Computed values

Compound, Symmetry, System, Functional, Lowest optical phonon frequency at Γ (imaginary shown as negative) [cm^-1]
CsAgCdTe2, I-4m2, -, PBEsol, 25.86
Rh2PdAuNi4Ge4, I4mm, +0.8% biaxial strain in the (001) plane, PET-OMAD-S (machine-learned potential), 65.44
LiFeHf2O6, R3, -, HSE06, 123.6
InGa5As3Sb3, P3m1, "under biaxial strain of +2.4% in the (0001) plane, other dimensions fixed", r2SCAN, 32.24